m-HfO<sub>2</sub>, interstitial H complexed with O-site S, defect charge -1, O site with CN = 3, host d(O–Hf) = 2.04–2.14 Å / DFT-r2SCAN (remark: such values missed their lab check, which had only other elements; the frozen core may make Hf's shifts 10 to 20% too large) / initial-state Hf 4f core-level binding energy shift relative to the pristine crystal for an atom 1.8 Å from the defect center -0.73 eV / initial-state Hf 4f core-level binding energy shift relative to the pristine crystal for an atom 2.0 Å from the defect center -0.01 eV / initial-state Hf 4f core-level binding energy shift relative to the pristine crystal for an atom 2.8 Å from the defect center -0.19 eV / initial-state Hf 4f core-level binding energy shift relative to the pristine crystal for an atom 3.7 Å from the defect center -0.14 eV
HfZrO4 (space group Pc), Al on Zr's site next to Si on Hf's site, polar orthorhombic phase, Hf and Zr in alternate (001) planes, charge -1 / DFT-r2SCAN (remark: such values missed their lab check, which had only other elements) / initial-state Hf 4f core-level binding energy shift relative to the pristine crystal for an atom 3.0 Å from the defect center -0.51 eV / initial-state Zr 3d core-level binding energy shift relative to the pristine crystal for an atom 4.2 Å from the defect center -0.44 eV / initial-state Hf 4f core-level binding energy shift relative to the pristine crystal for an atom 5.3 Å from the defect center -0.16 eV